At the PET-MAD-S 1.6 (machine-learned potential) level, the Ti-Cu-Bi compound Ti4CuBi2 (space group I4/mcm, #140) shows a minimum optical phonon frequency ω_min at the Γ point (imaginary modes negative) of 61.52 cm⁻¹. According to PBEsol, the neutral Al vacancy (V_{Al}) (site 3 of 3) in Cu-Al compound CuAl5 (space group P-6m2, #187) (24-atom supercell, Cu-rich conditions) has a formation enthalpy of 0.77 eV. Measurements on bulk Sc2S3 (Fddd) find a band gap of 2.8 eV. At the GW (G0W0 from r2SCAN) level, an isolated sheet of scandium sulfide Sc2S3 (space group P-3m1, #164) (1-layer slab) shows a calculated Eg of 3.94 eV. At the SevenNet-l3i5 (machine-learned potential) level, InNiSb (space group F-43m) shows a bulk modulus K of 80 GPa. At the PBEsol level, Al substituting for Hg in Cd3HgS4 (space group P-43m) (1 in 4) (remark: doubtful) shows a ΔE_sub of -1.39 eV. According to r2SCAN, a (100) slab of yttrium copper arsenide YCu4As2 (space group P4_2/mnm, #136) (7.3 Å thick film) has an electronic density of states near the Fermi level (within about 0.2 eV) of 0.353 states/eV per atom. At the HSE06 level, PtS3SeSn (space group C2/m, #12) shows a calculated largest Eg near the Fermi energy of 1.569 eV and a calculated energy separation between the highest filled and lowest empty states of 1.569 eV. At the GAM level, an isolated sheet of molybdenum rhenium sulfide MoReS4 (space group C2/m, #12) (1-layer slab) shows a calculated Eg of 0.00 eV. At the r2SCAN level, a (110) slab of Zr-Nb-Rh compound Zr2NbRh (space group P4/mmm, #123) (11.6 Å thick film) shows a work function φ of 3.98 eV. At the PBEsol+SOC level, a (100) slab of PbFCl-type CeClO (4.0 Å thick film) shows a magnetic moment of 0.31 μB per atom. According to LDA, a (100) slab of barium copper bismuth arsenide BaCuBiAs (space group P4/nmm, #129) (6.5 Å thick film) (remark: doubtful: it includes the strain energy of another functional's geometry) has a specific surface energy of 0.80 J m-2. At the HSE06 level, Cu-site Zn (Zn_{Cu}) in Pd-Cu compound Pd7Cu (space group Fm-3m, #225) (1/4 substitution) (remark: doubtful) shows an electronic density of states near the Fermi level (within about 0.4 eV) of 0.951 states/eV per atom.